First-principles data

K3Ce3HfSe8 (R-3m) was studied in r²SCAN+rVV10, where its volume per atom equals 32 Å³ per atom.
Within r²SCAN+rVV10 shifted to the HSE06 gap, C14H17N3O3 (No. 2) is found to have a refractive index at 589 nm for light polarized at 33° to b of 1.59, a refractive index at 589 nm for light polarized at 23° to a of 1.89 and a refractive index at 54° from [001] at a wavelength of 589 nm of 2.16.
ScHfPt4Ga2 (No. 187) was studied in r²SCAN, where its elastic modulus c11 equals 276 GPa, its elastic modulus c12 equals 160 GPa, its elastic modulus c13 equals 119 GPa, its elastic modulus c33 equals 278 GPa and its elastic modulus c44 equals 53.7 GPa.
Within r²SCAN, In3Ga2Sn3 (No. 2) is found to have a N(E_F) with SOC of 0.42 per eV per atom.